Computed values

Formula	Symmetry	System	Functional	Remark	Result
TiVSi4 (001) surface	P2/c	8.1-Å-thick slab	DFT-PBE	-	E_surf 2.3 J m-2
TaMoSe4	Cm	2D form, 2-layer slab	PBE+D3(BJ)	-	cleaving energy 0.6 J m-2
Ga6PNAs3Sb	Cm	-	RPBE	-	mean density of states in a window of roughly ±0.4 eV centred on EF 0.084 states/eV per atom
Rh2CoCu3Ni2	Fmm2	-	DFT-PBE	-	mean separation ⟨d⟩ between copper and its 12 closest neighbors 2.591 Å
NaBiZrTiO6	Cm	-	DFT-PBE	-	incompressibility 46 GPa
MgSb2O6	P42/mnm	N substitutional on O (site 1 of 2), 1 in every 24 substituted	DFT-r2SCAN	-	total magnetic moment per cell 1 μ_B; maximum spin magnetic moment on a single atom 0.699 μ_B
Sc4InN5	R-3m	neutral missing N atom (site 2 of 3), 30-atom supercell, elemental reference states	DFT-PBEsol	-	E_form 3.6 eV
Ba3Sr3GaBiO2	P-4m2	-	PBE+D3(BJ)	doubtful: it includes the strain energy of another functional's geometry	formation energy from the elements -1.4 eV atom⁻¹